Computed values

1. trigonal titanium carbide Ti6C [P-31m], cell parameters taken from Hf6C: r²SCAN average nearest-neighbor distance ⟨dNN⟩ 2.143 Å, average distance from the Ti site to its first coordination shell 2.143 Å